DFT results

With r²SCAN, we obtain for the (10-17) surface plane of lanthanum hafnium nitride (LaHfN2) [R-3m, No. 166] a WF of 2.04 eV. Calculations on silver bismuth selenide (Ag3BiSe4) [C2/m, No. 12] with r²SCAN yield a density ρ of 7.57 g/cm3, a ΔE vs. competing phases of 28 meV atom⁻¹, an E_coh of 2.81 eV/atom and an electronic density of states at the Fermi level N(E_F) of 0.36 per eV per atom.